First-principles data

According to HSE, SrSiVBiO8 (P3, no. 143) (remark: doubtful: the cell and its end members may not have kept one structure) has an energy of mixing ΔE_mix (reference states: SrSiV2O8 and SrSiBi2O8, both in space group P-3) of 35.37 meV atom⁻¹.